Calculated properties

1. CrPt2Pd (P4/mmm), Mn substituting for Cr, 1 in 8: HSE06 (remark: doubtful: it includes the strain energy of another functional's geometry) energy of substitution -0.93 eV